Simulation summary

crystal, symmetry, system, method, remark, result
(112̄0)-oriented Mn₃Co₃Si₂ surface, R3m, film 9.8 angstroms in thickness, r2SCAN, -, work function 4.38 eV
Mg₂ZrIr₃, P2/m, "Hf-for-Zr substitution (HfZr), substitution level 1/8", optB88-vdW, doubtful: it includes the strain energy of another functional's geometry, substitution energy -0.41 eV